(100)-(2×1) Si₀.₅Ge₀.₅ with a single H on each dimer atom, having adsorbed 3.3 HCl per nm², surface area of 1.23 nm² per cell; r²SCAN+rVV10 (remark: a rebuilt layer, which a real surface needn't reach; one random arrangement of the alloy); mean Cl-Si bond length (added Cl bonded to 1 Si) 2.055 Å